Calculated properties

Task: estimate the SevenNet-l3i5 (machine-learned potential) result for monoclinic ZnHgSeTe (space group Cm, No. 8).
Answer: volume 30.1 Å³/atom

Q: What does LDA (VWN) give for monoclinic ZrSnSe₄ (space group P2/m, No. 10) (remark: doubtful: it includes the strain energy of another functional's geometry)?
A: The energy of mixing from SnSe2 and ZrSe2 in the R-3m structure is 59.59 meV/atom.

Task: estimate the DFT-PBEsol result for rhombohedral BaCuZnAl (space group R3m, No. 160).
Answer: lowest optical phonon at the zone centre (negative if imaginary) 63.11 cm⁻¹

Q: What does rigid-ion Morse (force field) give for rhombohedral Zn₂SnSiO₆ (space group R3, No. 146)?
A: The bulk modulus is 218 GPa.

Task: estimate the HISS+SOC result for monoclinic Sc₄GaPS₂ (space group P2/m, No. 10).
Answer: density of states within about 0.2 eV of the Fermi level 0.166 states/eV per atom

Task: estimate the DFT-r2SCAN result for tetragonal LiSrBi (space group P4/nmm, No. 129).
Answer: mean lattice thermal conductivity at 300 K 3.611 W/(m K), lattice thermal conductivity across the c axis at 300 K 4.051 W/(m K), lattice thermal conductivity along the c axis at 300 K 2.730 W/(m K) and mean lattice thermal conductivity at 300 K with a single isotope of each element 3.667 W/(m K)

Q: What does DFT-PBEsol give for hexagonal RbKNaP (space group P6₃mc, No. 186)?
A: The bulk modulus is 17 GPa.

Task: estimate the DFT (LDA) result for monoclinic KCP (space group Cc, No. 9).
Answer: mean electron effective mass 0.60 m_e

Q: What does DFT-r2SCAN give for trigonal RbLaSnBr₆ (space group P312, No. 149) (+2% biaxial strain in the (11-20) plane, other dimensions held)?
A: The mean distance to the nearest neighbour is 3.027 Å, the shortest distance from Sn to its first shell of neighbours is 2.986 Å and the longest distance from Sn to its first shell of neighbours is 3.017 Å.

Task: estimate the DFT-PBEsol result for orthorhombic Al₂In₂PAsSb₂ (space group Fmm2, No. 42) (+1% uniaxial strain along [100]).
Answer: calculated band gap 0.32 eV

As measured, SiO2 (amorphous, fused silica) has a static permittivity of 4 (DC).
Task: estimate the DFT-PBEsol result for monoclinic SiO₂ (space group P2₁/c, No. 14).
Answer: static dielectric constant 4.1

Q: What does DFT-r2SCAN give for orthorhombic Ni₂GeSi (space group Pmn2₁, No. 31)?
A: The lattice constant a is 3.392 Å, the lattice constant b is 5.229 Å, the lattice constant c is 5.677 Å, the density is 7.193 g/cm³ and the mean distance to the nearest neighbour is 2.294 Å.

Task: estimate the HSEsol result for tetragonal Ta₄WMo (space group P4/mmm, No. 123).
Answer: calculated band gap 0.00 eV

Task: estimate the DFT-r2SCAN result for hexagonal SrHgSi (space group P6₃/mmc, No. 194) (+0.8% uniaxial strain along [0001]).
Answer: calculated band gap 0.00 eV

Q: What does Stillinger-Weber (force field) give for rhombohedral Cd₃ZnSeTe₃ (space group R3m, No. 160) (-2.25% biaxial strain in the (10-10) plane)?
A: The lowest optical phonon at the zone centre (negative if imaginary) is 39.40 cm⁻¹.

As measured, ZnTiO3 (R-3) has a formation enthalpy of -309.1 kcal/mol (298 K).
Task: estimate the r2SCAN+rVV10 result for hexagonal ZnTiO₃.
Answer: formation energy -2.71 eV/atom